Simulation summary

Formula; Space group; System; Functional; Remark; Result
Na3TeH; P63/mmc; Sb substituting for Te, 1 in 6; PBEsol; -; substitution energy 2.3 eV
lanthanum gold oxide (LaAuO); R-3m; (11-20) slab, thickness t = 8.1 Å; HSE06; -; "mean distance to the nearest neighbour 2.469 Å; distance between the film's outermost nuclei 6.527 Å; shortest distance between two atoms 2.274 Å"
NbIrNi4; F-43m; neutral Nb-on-Ir antisite, 24-atom cell, from the pure elements; HSE06; doubtful: it includes the strain energy of another functional's geometry; formation energy 0.2 eV
barium calcium tungsten oxide (Ba2CaWO6); Fm-3m; (110) slab, thickness t = 5.9 Å; HSE06; -; ionization energy 5.8 eV